Computed values

DD-RSH-CAM run on ZnInGaO4 (indium gallium zinc oxide) (No. 160), Co-on-Ga substitution (Co(Ga)) (remark: this charge state isn't settled) finished: nearest-neighbour Co–O distance, charge state +4 = 1.81 Å, off-center distance of the Co dopant, charge state +4 = 0.26 Å, nearest-neighbour Co–O distance, charge state +1 = 1.82 Å, off-center distance of the Co dopant, charge state +1 = 0.27 Å, nearest-neighbour Co–O distance, charge state 0 = 1.85 Å, off-center distance of the Co dopant, charge state 0 = 0.05 Å
DFT-r2SCAN run on tetragonal BTO, Co-on-Ba substitution (Co(Ba)) (remark: the perfect host is probably unstable at 0 K) finished: nearest-neighbour Co–O distance, charge state +2 = 1.78 Å, off-center distance of the Co dopant, charge state +2 = 1.45 Å, nearest-neighbour Co–O distance, charge state +1 = 1.84 Å, off-center distance of the Co dopant, charge state +1 = 1.39 Å, nearest-neighbour Co–O distance, charge state 0 = 2.02 Å, off-center distance of the Co dopant, charge state 0 = 1.14 Å
DFT-r2SCAN run on rutile (titania), Co in an interstitial position (Co(i)) finished: nearest-neighbour Co–O distance, charge state +4 = 1.84 Å, nearest-neighbour Co–O distance, charge state +3 = 1.84 Å, nearest-neighbour Co–O distance, charge state +2 = 1.84 Å, nearest-neighbour Co–O distance, charge state +1 = 1.93 Å
DFT-r2SCAN run on wurtzite beryllia (No. 186), Co-on-Be substitution (Co(Be)) (remark: this charge state isn't settled) finished: nearest-neighbour Co–O distance, charge state +2 = 1.77 Å, off-center distance of the Co dopant, charge state +2 = 0.29 Å
DFT-r2SCAN run on ferroelectric orthorhombic hafnia, Co in an interstitial position (Co(i)) (remark: this charge state isn't settled) finished: nearest-neighbour Co–O distance, charge state +5 = 1.82 Å, nearest-neighbour Co–O distance, charge state +4 = 1.83 Å, nearest-neighbour Co–O distance, charge state +2 = 1.86 Å
DD-RSH-CAM run on t-zirconium dioxide, Co in an interstitial position (Co(i)) finished: nearest-neighbour Co–O distance, charge state -1 = 2.06 Å